Simulation summary

When Al on Hf's site in CaHfTi2O7 [P-1] (site 2i at 0.5 0.76 0.97) is calculated with HSE (remark: further charges may be stable), the transition level above valence band (+3/+1) is 1.27 eV, the transition level below conduction band (+3/+1) is 3.36 eV, the transition level above valence band (+1/-1) is 1.52 eV and the transition level below conduction band (+1/-1) is 3.11 eV.
When a Mg dopant on an In site in InAl2Sb3 [Cc] is calculated with r²SCAN+rVV10 with HSE06 band edges, the transition level above valence band (0/-1) is 0.03 eV and the transition level below conduction band (0/-1) is 1.59 eV.
We ran HSE on a C dopant on an O site in monoclinic hafnium dioxide [P21/c] and found that its transition level above valence band (+4/+3) is 2.62 eV, its transition level below conduction band (+4/+3) is 3.07 eV, its transition level above valence band (+3/+1) is 2.87 eV, its transition level below conduction band (+3/+1) is 2.82 eV, its transition level above valence band (+1/-2) is 2.97 eV and its transition level below conduction band (+1/-2) is 2.72 eV.
When a F dopant on a Te site in copper aluminum telluride [I-42d] is calculated with HSE (remark: further charges may be stable), the transition level above valence band (+1/-1) is 1.13 eV, the transition level below conduction band (+1/-1) is 1.13 eV, the transition level above valence band (-1/-3) is 2.08 eV and the transition level below conduction band (-1/-3) is 0.18 eV.
When a Mg dopant on a Pr site in NaPrTe2 [Fd-3m] is calculated with HSE (remark: further charges may be stable; 4f levels left out), the transition level above valence band (+1/-1) is 0.24 eV and the transition level below conduction band (+1/-1) is 1.39 eV.
When Se on Cd's site in Cd3Te2Se [Cc] (site 4a at 0.0 0.24 0.52) is calculated with DD-RSH-CAM (remark: further charges may be stable), the transition level above valence band (+2/+1) is 0.19 eV, the transition level below conduction band (+2/+1) is 1.68 eV, the transition level above valence band (+1/0) is 0.43 eV, the transition level below conduction band (+1/0) is 1.44 eV, the transition level above valence band (0/-2) is 1.57 eV and the transition level below conduction band (0/-2) is 0.31 eV.
When a Cu dopant on a Mg site in Cs4Mg3H10 [Cmce] (site 4a at 0 0 0) is calculated with HSE (remark: further charges may be stable), the transition level above valence band (+3/+2) is 0.43 eV, the transition level below conduction band (+3/+2) is 3.84 eV, the transition level above valence band (+2/+1) is 0.69 eV, the transition level below conduction band (+2/+1) is 3.58 eV, the transition level above valence band (+1/-1) is 2.56 eV and the transition level below conduction band (+1/-1) is 1.71 eV.
We ran HSE on a Cu dopant on a Zn site next to a Li dopant on a Zn site in zincite (zinc(II) oxide) and found that its transition level above valence band (0/-1) is 0.70 eV and its transition level below conduction band (0/-1) is 1.83 eV.
When the Rh self-interstitial in RhSF [P3m1] is calculated with HSE, the transition level above valence band (+3/+2) is 0.25 eV, the transition level below conduction band (+3/+2) is 1.80 eV, the transition level above valence band (+2/+1) is 0.80 eV, the transition level below conduction band (+2/+1) is 1.24 eV, the transition level above valence band (+1/0) is 1.64 eV and the transition level below conduction band (+1/0) is 0.40 eV.
We ran DD-RSH-CAM on a vacancy on the S sublattice in silicon disulfide [P21/c] (site 4e at 0.25 0.14 0.49) and found that its transition level above valence band (+2/0) is 1.35 eV, its transition level below conduction band (+2/0) is 3.61 eV, its transition level above valence band (0/-1) is 4.24 eV, its transition level below conduction band (0/-1) is 0.72 eV, its transition level above valence band (-1/-2) is 4.77 eV and its transition level below conduction band (-1/-2) is 0.18 eV.
We ran r²SCAN on a Ti dopant on a Mo site next to a vacancy on the Mo sublattice in 2H-molybdenum(IV) sulfide (remark: Ti_Mo–v_Mo(-3) may not be converged) and found that its transition level above valence band (-2/-3) is 1.02 eV.
When a Ni dopant on a vanadium site in BaV8O21 [P-1] (site 2i at 0.46 0.18 0.08) is calculated with HSE (remark: further charges may be stable), the transition level above valence band (-1/-2) is 1.47 eV and the transition level below conduction band (-1/-2) is 0.95 eV.
When a Si dopant on a N site in Sr5Mo2N7 [P-1] (site 2i at 0.03 0.55 0.82) is calculated with r²SCAN with HSE06 band edges, the transition level above valence band (+1/0) is 0.12 eV, the transition level below conduction band (+1/0) is 1.96 eV, the transition level above valence band (0/-1) is 0.85 eV and the transition level below conduction band (0/-1) is 1.24 eV.
We ran r²SCAN+rVV10 with HSE06 band edges on a Ba dopant on an In site in ZB indium(III) arsenide (remark: further charges may be stable) and found that its transition level above valence band (+1/0) is 0.25 eV and its transition level below conduction band (+1/0) is 0.18 eV.
When interstitial H in Ga2GeSe [I-42d] is calculated with HSE, the transition level above valence band (+1/-1) is 1.04 eV and the transition level below conduction band (+1/-1) is 0.16 eV.
When a Zn dopant on a Ga site next to a vacancy on the N sublattice in wurtzite gallium(III) nitride is calculated with HSE, the transition level above valence band (+2/0) is 0.90 eV and the transition level below conduction band (+2/0) is 2.30 eV.